HSE06 run on Rh2NiAl4 in No. 166 finished: lowest q = 0 optical phonon frequency ν_opt (minus sign if imaginary) = 116.7 cm^-1
SevenNet-l3i5 (machine-learned potential) run on Al2BNP2 in No. 8 finished: GH = 49.84 GPa, isotropic Young's modulus in the Voigt–Reuss–Hill (VRH) scheme = 128.5 GPa, Hill-averaged Poisson ratio = 0.289, Vickers hardness HV from an empirical formula = 7.526 GPa, polycrystalline P-wave velocity = 7.673 km s⁻¹, transverse elastic wave velocity in the polycrystal = 4.179 km s⁻¹
PET-OMAD-S (machine-learned potential) run on WPt4 in I4/m, +2.4% biaxial strain in the (110) plane finished: average volume per atom = 15.3 Å^3/atom
HISS+SOC run on Hf4FeGa in No. 124 finished: calculated band gap = 0.00 eV
r2SCAN run on Cd2Sn2AsSb3 in C2, -2.25% biaxial strain in the (100) plane finished: average volume per atom = 32.6 Å^3/atom
rev-vdW-DF2 run on W2Pb2S5Se3 in No. 156, external pressure of 0.5 GPa (remark: doubtful: this method may have relaxed the cell to another structure than the given one) finished: average volume per atom = 21.3 Å^3/atom
r2SCAN run on ZrNb2Mn3 in I4/mmm finished: net magnetic moment μ = 0.05 μB/atom
evGW@r²SCAN run on lithium barium orthosilicate in No. 121, -1% biaxial strain parallel to (100) finished: onset energy of strong light absorption (abs. coeff. 10/μm) = 8.986 eV, R at 589 nm = 5.990 %, 589 nm refractive index = 1.648, extinction coefficient k at 589 nm = 0.000, 193 nm refractive index = 1.786, extinction coefficient k at 193 nm = 0.000